DFT results

According to r2SCAN+rVV10, a Cl atom (bonded to 3 Ru of the surface) of reacted AlCl3 (split into AlCl2 (on Ru) and Cl (on Ru)) on pristine Ru(0001) (coverage 0.99 per nm²) (remark: other products may be lower) has a d$_{min}$(Cl_ads–Ru_surf) of 2.46 Å, a Cl-Ru bond length to surface (max) of 2.48 Å and a height h above the top non-H atom of the adsorbate-free slab of 1.9 Å.